According to PBEsol on HSE06 geometries, a defect pair of a gallium-for-aluminum substitution and a calcium-for-aluminum substitution ($\mathrm{Ga_{Al}}$–$\mathrm{Ca_{Al}}$) in w-aluminum nitride (charge +1, spin 1, about C1 symmetry, nucleus: Al with 4 N at 1.86 to 1.91 Å, 5.27 Å from the atom with the most spin) (remark: the isotropic part lacks core polarization) has an isotropic ²⁷Al HFCC of -8.34 MHz and an axial part b of the aluminum-27 hyperfine interaction (A∥ = A$_{iso}$ + 2b) of 0.27 MHz.